{"compound": "clean (110) surface of molybdenum", "system": "(diisopropylamino)silane adsorbed on a full inhibitor layer of (dimethylamino)trimethylsilane (bound by SiMe3(NMe2) → SiC5H14N* + ½ H2; 2.0 per nm²), 1.54 nm² cell", "method": "optB88-vdW//r²SCAN+rVV10", "remark": "not checked against measurements; its electronic state is in doubt", "molecular adsorption energy (negative if bound) [eV]": -0.56}
{"compound": "clean (110) surface of tungsten", "system": "tricarbonyl(trimethylenemethane)ruthenium adsorbed on a full inhibitor layer of trimethoxy(propyl)silane (bound by Si(nPr)(OMe)3 → SiC5H13O2* + CH2O* + ½ H2; 2.0 per nm²), less one molecule per cell,, 1.48 nm² cell", "method": "rev-vdW-DF2//r²SCAN+rVV10", "remark": "not checked against measurements; the adsorbed molecule has taken so much charge that it has all but reacted; the reference layer relaxed to a lower form", "molecular adsorption energy (negative if bound) [eV]": -4.01}
{"compound": "SiOCH model surface of methylated a-SiO2 (2.8 Si-CH3/nm², 1.4 OH/nm²)", "system": "(1-ethyl-1,4-cyclohexadiene)(ethylbenzene)ruthenium adsorbed on a full inhibitor layer of acetic acid (bound by AcOH + OH* → C2H3O2* + H2O; 0.7 per nm²), 1.45 nm² cell", "method": "r²SCAN+rVV10", "remark": "not checked against measurements; crowded by its periodic images; one patch of a glass that a learned potential made; the slab may have a lower form", "molecular adsorption energy (negative if bound) [eV]": -0.79}
{"compound": "clean TiN (100) facet", "system": "(2,4-dimethylpentadienyl)(ethylcyclopentadienyl)ruthenium adsorbed on a full inhibitor layer of bis(dimethylamino)dimethylsilane (bound by SiMe2(NMe2)2 → SiC4H12N* + C2H6N*; 1.1 per nm²), less one molecule per cell,, 1.78 nm² cell", "method": "rev-vdW-DF2//r²SCAN+rVV10", "remark": "not checked against measurements; its electronic state is in doubt", "molecular adsorption energy (negative if bound) [eV]": -0.99}
{"compound": "amorphous Ta2O5 with 4.7 OH per nm²", "system": "(cyclopentadienyl)trimethoxohafnium adsorbed, 1.27 nm² cell", "method": "rev-vdW-DF2//r²SCAN+rVV10", "remark": "not checked against measurements; includes a rearrangement of the surface; one patch of a glass that a learned potential made; the slab has a lower form", "molecular adsorption energy (negative if bound) [eV]": -1.82}
{"compound": "NH2/NH-terminated amorphous Si3N4 (4.3 NH2/nm², 4.3 NH/nm²)", "system": "HfCl4 adsorbed on a full inhibitor layer of HCOOH (bound by HCOOH + NH2* → CHO2* + NH3; 4.3 per nm²), 1.16 nm² cell", "method": "r²SCAN+rVV10", "remark": "not checked against measurements; one patch of a glass that a learned potential made; the slab has a lower form", "molecular adsorption energy (negative if bound) [eV]": -1.64}
{"compound": "clean (0001) surface of ruthenium", "system": "MoO2Cl2 adsorbed on a full inhibitor layer of (dimethylamino)trimethylsilane (bound by SiMe3(NMe2) → SiC5H14N* + ½ H2; 1.9 per nm²), less one molecule per cell,, 1.57 nm² cell", "method": "rev-vdW-DF2//r²SCAN+rVV10", "remark": "not checked against measurements", "molecular adsorption energy (negative if bound) [eV]": -3.08}
{"compound": "hydroxylated monoclinic ZrO2(-111), with 4.5 bridging OH per nm²", "system": "H2 adsorbed on a full inhibitor layer of butanal (bound by butanal + H* → C4H9O*; 3.0 per nm²), 1.33 nm² cell", "method": "r²SCAN+rVV10", "remark": "this method missed its lab check on layers' densities and losses; the reference surface relaxed to a lower form", "molecular adsorption energy (negative if bound) [eV]": -0.10}